Computed values

V (Im-3m) | PBEsol+DMFT | largest lasting moment of a d shell in the paramagnet 0.336 μB | largest instantaneous moment of a d shell 1.932 μB | mass enhancement of the quasiparticles 1.357
TiPt3S3Se5 (Pm), in the ZrPt3S3Se5 lattice | PBEsol+DMFT | largest lasting moment of a d shell in the paramagnet 0.048 μB | largest instantaneous moment of a d shell 1.445 μB
TiZnGa (P-6m2) | PBEsol+DMFT | largest lasting moment of a d shell in the paramagnet 0.138 μB | largest instantaneous moment of a d shell 1.707 μB | mass enhancement of the quasiparticles 1.205
TiCoGe (P6_3/mmc) | PBEsol+DMFT | largest lasting moment of a d shell in the paramagnet 0.218 μB | largest instantaneous moment of a d shell 1.607 μB | mass enhancement of the quasiparticles 1.389